Calculated properties

Task: estimate the RPBE result for W segregated at the Σ5 (210)[001] symmetric tilt grain boundary in bcc Mo (solute concentration at the boundary of 1 atom/0.89 nm²) (remark: the same calculation in r2SCAN missed its lab check).
Answer: segregation energy at the most stable site, relative to a substitutional site in bulk Mo (negative = favorable segregation) -0.01 eV